DFT results

crystal, case, theory, nearest-neighbor Ba-O distance (charge state 0) [angstrom], "off-center distance of the Ba dopant, charge state 0 [angstrom]", nearest-neighbor Ba-O distance (charge state -1) [angstrom], "off-center distance of the Ba dopant, charge state -1 [angstrom]"
MgAl₂O₄ spinel, Ba(Al), r2SCAN, 2.27, 0.08, 2.41, 0.05